NbSiC₂ (P3m1) by PBE (remark: without LO-TO splitting) → top zone-centre optical mode 761 cm-1